Calculated properties

gas-phase oxidative addition MoHCp(CO)2 + Si2H6 → MoH(SiH3)2Cp(CO)2
functional: r2SCAN-D4//ωB97X-D3(BJ)
remark: the same calculation in ωB97M-V missed its lab check on activation energies
activation enthalpy at 298 K (from separated reactants, singlet path): -40.2 kJ/mol

gas-phase reaction CoCl2 + HCOOH → Co(HCOO)Cl + HCl
functional: r2SCAN-D4//ωB97X-D3(BJ)
remark: the same calculation in ωB97M-V missed its lab check on activation energies; the saddle lies below the separated products
activation enthalpy at 298 K (from separated reactants, quartet path): -31.4 kJ/mol

oxidative addition RhCl3(g) + CH3CH2I(g) → Rh(C2H5)Cl3I(g)
functional: CCSD(T)//ωB97X-D3(BJ)
remark: the same calculation in ωB97M-V missed its lab check on activation energies; a ground state's spin is unsure; backside and radical paths weren't searched; its basis overbinds saddles with such heavy atoms, so the barrier is probably too low
activation enthalpy at 298 K (from separated reactants, triplet path): 18.8 kJ/mol

the gas-phase protolysis GeH4 + CH3C(O)OH → GeH3OC(CH3)(O) + H2
functional: r2SCAN-D4//ωB97X-D3(BJ)
remark: the same calculation in ωB97M-V missed its lab check on activation energies
activation enthalpy at 298 K (from separated reactants, singlet path): 127.0 kJ/mol

the gas-phase protolysis SiHI(CH3)2 + HI → SiHI2CH3 + CH4
functional: r2SCAN-D4//ωB97X-D3(BJ)
remark: the same calculation in ωB97M-V missed its lab check on activation energies
activation enthalpy at 298 K (from separated reactants, singlet path): 137.4 kJ/mol

gas-phase protolysis MoH(NH2)Cp2 + NH3 → Mo(NH2)2Cp2 + H2
functional: PBE0-D3(BJ)//ωB97X-D3(BJ)
remark: the same calculation in ωB97M-V missed its lab check on activation energies
activation enthalpy at 298 K (from separated reactants, singlet path): 175.2 kJ/mol

silylation channel of the gas-phase ReCl5 + SiH4 reaction leading to Re(SiH3)Cl4 + HCl
functional: r2SCAN-D4//ωB97X-D3(BJ)
remark: not checked against measurements; strong spin-orbit coupling is left out
activation enthalpy at 298 K (from separated reactants, triplet path): 85.4 kJ/mol

protolysis reaction MoF5(g) + CH3CH(CH3)OH(g) → Mo(CH3CH(CH3)O)F4(g) + HF(g)
functional: ωB97M-V//ωB97X-D3(BJ)
remark: this method missed its lab check on activation energies
activation enthalpy at 298 K (from separated reactants, doublet path): -30.3 kJ/mol